DFT-PBEsol gives the (100) surface of In3N2P (space group Imm2) (5.6 Å film) an electron affinity of 4.48 eV. DFT-r2SCAN predicts that Ca2AgCu2 (space group C2/c) has a shortest distance between two atoms of 2.443 Å. DFT-r2SCAN predicts that a Ni2CoVSi5(0 1 0) slab (space group No. 44) (5.7 Å thick) has a work function of 4.84 eV. DFT-HSE06 predicts that a neutral Hf vacancy in Hf2Ru6C (space group Fm-3m) (36-atom cell) has a density of states within about 0.4 eV of the Fermi level of 0.694 states/eV per atom.